Calculated properties

With r2SCAN, we obtain for AgMoO<sub>8</sub>TeV in P2/c, No. 13 a shear modulus of 22 GPa and a Young's modulus of 57 GPa.

Calculations on GaGe<sub>4</sub>InN<sub>8</sub>Na<sub>2</sub> in Pc, No. 7 with r2SCAN+rVV10 yield a shear modulus of 77 GPa and a Young's modulus of 199 GPa.

With r2SCAN, we obtain for Ba<sub>7</sub>GdKO<sub>32</sub>Sr<sub>7</sub> in P1, No. 1 a shear modulus of 33 GPa and a Young's modulus of 86 GPa.

With r2SCAN, we obtain for CoFePd in P4mm, No. 99 a shear modulus of 76 GPa and a Young's modulus of 201 GPa.

With r2SCAN, we obtain for Mo<sub>4</sub>Re<sub>3</sub>Si<sub>22</sub>W<sub>4</sub> in Cm, No. 8 a shear modulus of 182 GPa and a Young's modulus of 432 GPa.

Calculations on As<sub>4</sub>GeLiSi<sub>3</sub> in Pbam, No. 55 with r2SCAN+rVV10 yield a shear modulus of 17 GPa and a Young's modulus of 44 GPa.

Calculations on Cl<sub>2</sub>Ti in P6<sub>3</sub>/mmc, No. 194 with r2SCAN+D4 yield a shear modulus of 20 GPa and a Young's modulus of 48 GPa.

Calculations on Co<sub>3</sub>GaNi<sub>2</sub> in C2/m, No. 12 with r2SCAN yield a shear modulus of 77 GPa and a Young's modulus of 205 GPa.